Calculated properties

crystal, system, method, remark, result
β-gallium oxide, "cadmium-on-gallium substitution, 6-coordinate Ga site, mean Ga–O bond length 2.00 Å, spin-only moments 1 μB (charge 0) and 0 μB (charge -1)", HSE06 + one-dimensional multiphonon theory, "the host also self-traps holes; from an extrapolated curve; near or past the s-wave limit, so it only shows fast capture; such values missed their lab check badly, and real capture can be far faster", "σp(T = 300 K) for direct multiphonon capture of a hole at a defect of charge -1 3.9e-13 cm²; σp(T = 150 K) for direct multiphonon capture of a hole at a defect of charge -1 7e-13 cm²; σp(T = 450 K) for direct multiphonon capture of a hole at a defect of charge -1 2.9e-13 cm²; hole capture coefficient Cp at 300 K by direct multiphonon capture, initial charge state -1 2.4e-06 cm³/s; local Arrhenius activation energy of the cross-section for capturing a hole at charge -1, near 300 K -0.02 eV"
clean CoO(100), "reaction Co* + SiF4(g) → [1 Si in Co's place, with 2 F adsorbed]* + CoF2(g) at a top Co atom (originally bonded to 5 O), 1.42 nm² surface cell", RPBE//r2SCAN+rVV10, not checked against measurements; its electronic state is in doubt, energy of reaction for the conversion 1.91 eV
dissociation of adsorbed MoOBr2 into adsorbed MoBr2 and O on Mo/Si-terminated tetragonal MoSi2(110), -, rev-vdW-DF2, this method missed its lab check, activation barrier relative to the adsorbed reactant 0.95 eV
oxygen-transfer redox reaction Ir(CH2CHCH2)(CO)3(g) + N2O(g) → IrO(CH2CHCH2)(CO)3(g) + N2(g), -, PBE0-D3(BJ)//ωB97X-D3(BJ), the same calculation in ωB97M-V missed its lab check on activation energies; a far lower saddle may exist, relative enthalpy ΔH of the singlet TS in step 2 of 2 at 298 K (separated reactants as zero) 27.2 kJ mol⁻¹